We ran r2SCAN+rVV10 on Sr4As2O (001) with an Ag (111) overlayer and found that its shortest distance across is 2.70 Å and its interface dipole is 1.97 eV.
When Y5Zr3N8 [R-3m] is calculated with r2SCAN, the density is 6.39 g/cm³, the energy above competing phases is 4 meV/atom, the cohesive energy is 6.72 eV/atom and the states at Fermi level is 0.21 per eV per atom.
We ran a dielectric-dependent hybrid + spin-orbit coupling on LaScO3/KTa0.75Sb0.25O3 on LaScO3(001) and found that its hole barrier from the first layer into the second is 0.268 eV, its computed first layer's gap is 6.17 eV and its computed second layer's gap is 3.95 eV.
When TiS2 (0001) with an InSiTe3 (0001) overlayer, coincidence cell 2 is calculated with r2SCAN+rVV10, the work of separation is 0.276 J/m², the shortest distance across is 3.47 Å and the interface dipole is -0.603 eV.
We ran HSE06 + spin-orbit coupling on the InAsP (P content 31.25%)/GaAsSb (Sb content 75%) interface, coherently strained to (001)-oriented AlP0.0625Sb0.9375 and found that its electron barrier from the first layer into the second is 0.420 eV, its hole barrier from the first layer into the second is -0.577 eV, its computed first layer's gap is 0.451 eV and its computed second layer's gap is 0.294 eV.
When the ZnO/CdZnO (Cd content 25%) interface, coherently strained to (0001)-oriented ZnO is calculated with HSE06 + spin-orbit coupling (remark: this method failed a lab check: barrier for holes), the hole barrier from the first layer into the second is -0.0613 eV.
When B2 HfCo is calculated with r2SCAN+rVV10, the work of adhesion to MgO(001) by r2SCAN+rVV10 is 1.66 J/m², the energy of the interface with MgO(001) by r2SCAN+rVV10 is 2.10 J/m² and the wetting ratio with MgO(001) by r2SCAN+rVV10 is 0.33.
We ran r2SCAN+rVV10 on R-3m KTbS2(10-14) on Fm-3m Mg2Sn(111), fit 2 and found that its work of separation is 0.703 J/m², its shortest distance across is 2.51 Å and its interface dipole is -0.835 eV.
We ran r2SCAN+rVV10 on Ge (110) with a SmSI (0001) overlayer, coincidence cell 2 and found that its work of separation is 0.201 J/m², its shortest distance across is 3.76 Å and its interface dipole is -0.306 eV.
When rhombohedral LaAlO3 (10-14) with a tetragonal MoO2 (100) overlayer is calculated with r2SCAN+rVV10 (remark: this method failed a lab check: work of separation), the work of separation is 1.50 J/m².
When delta-tungsten mononitride [No. 187] is calculated with r2SCAN+rVV10, the work of adhesion to sapphire(0001) by r2SCAN+rVV10 is 0.82 J/m².
We ran r2SCAN+rVV10 on SrS2 (001) with a ZnTe (100) overlayer and found that its work of separation is 1.59 J/m², its shortest distance across is 2.31 Å and its interface dipole is -0.333 eV.